Computed values

Within r2SCAN, Al on Ge's site next to P on Ge's site in alpha-quartz GeO2 in P3121 (charge 0, C1 symmetry, local vibrational mode: the 8th highest of 12, in a phonon gap) is found to have a proportion of the vibrational mode's kinetic energy localised on the aluminum of the defect of 0.02.
Within r2SCAN, N on O's site next to a vacancy of O in cubic Sc2O3 in Ia-3 (charge +1, C1 symmetry, local vibrational mode: the only one, mainly a stretch of Sc-N) is found to have a proportion of the vibrational mode's kinetic energy localised on the nitrogen of the defect of 0.66, a fraction of the mode's kinetic energy on a Sc atom 2.00 Å from the defect's N atom of 0.06 and a displacement angle θ relative to ⟨100⟩ (defect N) of 27 degrees.